{"compound": "clean (100) surface of TiN", "system": "inhibitor layer of ethanethiol (bound by EtSH → C2H5S* + ½ H2), 1.78 nm² supercell, coverage of 0.6 molecules/nm²", "method": "r2SCAN+rVV10", "mean length of the S-Ti bonds to the surface [Å]": 2.65, "mean Bader charge of a molecule's largest adsorbed fragment [e]": -0.62, "change in the cell's dipole moment from the uninhibited surface (positive if its positive end points outward) [e Å]": -0.27}